DFT results

Crystal, Space group, System, Functional, Remark, Result
rutile O2Ti, -, "magnesium replacing titanium (MgTi), charge -1, spin 1/2, about Cs symmetry, nucleus: Ti with 6 O at 1.91 to 2.02 Å, 4.54 Å from the atom with the most spin, mean of 2 alike", r²SCAN on HSE06 geometries, this charge is never the stable one, C_Q(⁴⁷Ti) -18.3 MHz; Voronoi spin population of the atom 0.000 electrons
monoclinic HfO2, P21/c, "Ti on Hf's site next to a vacancy of O, charge 0, spin 1, on the O site with 3 Hf at a mean 2.08 Å, about C1 symmetry, nucleus: Ti with 6 O at 2.04 to 2.26 Å, part of the defect and with the most spin", DD-PBE0 on HSE06 geometries, "not checked against measurements; the sign means little, as η is near 1", C_Q(⁴⁷Ti) -40.4 MHz
beta-N4Si3, -, "titanium replacing silicon (TiSi), charge -2, spin 1, about Cs symmetry, nucleus: Ti with 5 N at 1.96 to 2.67 Å, part of the defect and with the most spin", HSE06 hybrid DFT, "not checked against measurements; the sign means little, as η is near 1", C_Q(⁴⁷Ti) -28.7 MHz; asymmetry parameter of the electric-field-gradient (EFG) tensor 0.91
cubic In2O3, -, "titanium-vacancy pair (TiIn–VIn), charge -1, spin 1/2, on the In site with 6 O at a mean 2.18 Å and the In site with 6 O at a mean 2.19 Å, about C1 symmetry, nucleus: Ti with 6 O at 1.82 to 2.22 Å, part of the defect, 5.28 Å from the atom with the most spin", r²SCAN on HSE06 geometries, not checked against measurements; this charge is never the stable one, C_Q(⁴⁷Ti) -30.4 MHz
tetragonal SrTiO3, I4/mcm, "Cu on Ti's site, charge -1, spin 1, about C1 symmetry, nucleus: Ti with 6 O at 1.91 to 2.01 Å, 3.9 Å from the atom with the most spin, mean of 3 alike", HSE06 hybrid DFT, not checked against measurements; some of the distortion may be the host's own, C_Q(⁴⁷Ti) -5.15 MHz; asymmetry parameter of the electric-field-gradient (EFG) tensor 0.71
HfZrO4, Pc, "Ti on Hf's site, polar orthorhombic phase, Hf and Zr in alternate (001) planes, charge +1, spin 1/2, about C1 symmetry, nucleus: Ti with 7 O at 1.89 to 2.30 Å, part of the defect, 2.14 Å from the atom with the most spin", r²SCAN on HSE06 geometries, "not checked against measurements; a lower, rearranged state exists", C_Q(⁴⁷Ti) 33.2 MHz
monoclinic O2Zr, -, "titanium replacing zirconium (TiZr), charge +2, spin 1, about C1 symmetry, nucleus: Ti with 7 O at 1.89 to 2.17 Å, part of the defect, 2.11 Å from the atom with the most spin", PBEsol on HSE06 geometries, "not checked against measurements; a lower, rearranged state exists", C_Q(⁴⁷Ti) -19.5 MHz
4H-CSi, -, "titanium-vacancy pair (TiSi–VC), 4H polytype, charge -1, spin 1/2, on the hexagonal site of C and the quasi-cubic site of Si, about Cs symmetry, nucleus: Ti with 3 C at 2.07 to 2.19 Å and 1 Si at 2.63 Å, part of the defect and with the most spin", HSE06 hybrid DFT, not checked against measurements, C_Q(⁴⁷Ti) -4.64 MHz; asymmetry parameter of the electric-field-gradient (EFG) tensor 0.46